formula; symmetry; system; functional; remark; substitution energy [eV]
Au-In compound Au₅In₃; Cmcm, orthorhombic; point defect Sn_In (7-fold site), 1 in 12; vdW-DF-C09; doubtful: it includes the strain energy of another functional's geometry; 0.2
Cd₃Zn₄Se₇ (cadmium zinc selenide); R3, rhombohedral; point defect Hg_Cd, 1 in 6; DFT (LDA); doubtful: it includes the strain energy of another functional's geometry; 0.7
Ge9Si7; Cm; As substituting for Ge (site 8 of 9), 1 in 18; hybrid DFT (HSE06); doubtful: it includes the strain energy of another functional's geometry; 0.7
Hf₄AuZnC₂ (hafnium gold zinc carbide); P6̄m2, hexagonal; point defect B_C, 1 in 8; DFT (r2SCAN); -; 1.2
Sc₆MoAs₂ (scandium molybdenum arsenide); P6̄2m, hexagonal; point defect Mn_Sc (12-fold site), 1 in 18; DFT (PBEsol); -; 1.1
NbRh5Si; P4/mmm; Ir substituting for Rh (11-fold site), 1 in 20; hybrid DFT (HSE06); doubtful: it includes the strain energy of another functional's geometry; 0.1
HfO₆RaSnSr; F4̄3m, cubic; point defect Ba_Ra, 1 in 4; DFT (PBEsol); -; -0.5
A15 Nb₃Si; -; point defect Re_Nb, 1 in 24; hybrid DFT (HSE06); doubtful: the cell isn't fully relaxed; -0.5
B3As2Sb; I-4m2; P substituting for As, 1 in 10; DFT (r2SCAN); -; -0.5
W-Fe-Pt compound WFePt₂; P4/mmm, tetragonal; point defect Hf_W, 1 in 8; DFT (r2SCAN); doubtful: it includes the strain energy of another functional's geometry; -1.7
MgSeTe₅Zn₅; P1, triclinic; point defect Bi_Zn (site 1 of 5), 1 in 10; DFT (LDA); doubtful: it includes the strain energy of another functional's geometry; 1.8
Sn₃Pt₂S₁₀ (tin platinum sulfide); C2/m, monoclinic; point defect Cl_S (site 1 of 5), 1 in 30; HSE06+D3(BJ); doubtful: it includes the strain energy of another functional's geometry; 0.5
cubic F₆MgZr; -; point defect Bi_Zr, 1 in 4; r²SCAN+rVV10; -; 9.3
Ga2S2Se; I41md; Sn substituting for Ga, 1 in 12; r²SCAN+D3(BJ); doubtful: it includes the strain energy of another functional's geometry; 1.9
TiAl3-type InPd₃; I4/mmm, tetragonal; point defect Sn_Pd (site 2 of 2), 1 in 24; PET-OMat-S (machine-learned potential); -; 0.2
SiS2; P21/c; In substituting for Si, 1 in 12; r²SCAN+D3(BJ); -; 2.0